crystal; case; theory; remark; stretched Al-Cl bond length in the TS geometry (bond breaking) [angstrom]; TS imaginary mode frequency with a frozen slab (absolute value) [1/cm]; net charge on the adsorbate at the saddle point (Bader partitioning) [e]; zero-point energy contribution to the forward activation barrier [eV]
reaction AlCl3* → AlCl2* + Cl* on Al-terminated RuAl(100) precovered with 1.9 PF3 per nm²; 1.07 nm² cell; rev-vdW-DF2; -; 3.25; 58; -0.46; -0.01
AlCl3* dissociating to AlCl2* + Cl* on Al/Sc-terminated Al3Sc(111) at 2.5 acac/nm²; 2.03 nm² cell, acac: acetylacetonate; rev-vdW-DF2; the barrier may be too high, as the path starts above the reactants' lowest state; 2.88; 31; -1.41; -0.01
the reaction Al(CH3)2Cl* → Al(CH3)2* + Cl* on Al/Cu-terminated θ-CuAl2(101); -; rev-vdW-DF2; -; 3.29; 51; -0.24; -0.02